Simulation summary

MACE-MPA-0 (machine-learned potential) gives PbPtSr in P63/mmc, No. 194 a lowest Γ-point phonon frequency excluding acoustic modes (imaginary reported as negative) of 28.86 cm-1.
DFT (LDA) predicts that MoSiC2 in P-4m2 (at 7.5 GPa) has a lowest Γ-point phonon frequency excluding acoustic modes (imaginary reported as negative) of 195.0 cm-1.
r2SCAN+D3(BJ) predicts that C5H10N10S2 in P-1, No. 2 has a lowest Γ-point phonon frequency excluding acoustic modes (imaginary reported as negative) of 28.53 cm-1.
MACE-MPA-0 (machine-learned potential) gives SnCu6O8 in Fm-3m, No. 225 a lowest Γ-point phonon frequency excluding acoustic modes (imaginary reported as negative) of 98.82 cm-1.